Simulation summary

HSE06 ΔSCF on r2SCAN+rVV10 geometries predicts that a Si atom (in Cl2Si; bonded to 2 Cl, and to O and Si of the surface) of reacted SiCl2 (inserted into a surface Si-O bond) on am-SiO₂ with a surface OH concentration of 4.1 per nm² (areal coverage of 0.69 per square nanometer) (remark: not checked against measurements; one small patch, and a learned potential made the glass; the surface is metastable, as it has a lower form; other products may be lower) has a Si 2p3/2 core-level shift with respect to Si bound to 2 Cl atoms in gaseous SiCl₂ of -0.86 eV.
HSE06 ΔSCF on r2SCAN+rVV10 geometries gives a Si atom (bonded to 3 H and N; Si-N 1.74 Å) of intact adsorbed trisilylamine on bare amorphous InGaZnO4 (coverage 0.86 per nm²) (remark: not checked against measurements; one small patch, and a learned potential made the glass; at best metastable, as a reacted form is lower) a Si 2p3/2 core-level shift with respect to gaseous SiH₃(NSi₂H₆) (its Si bound to 3 H and N) of -0.07 eV.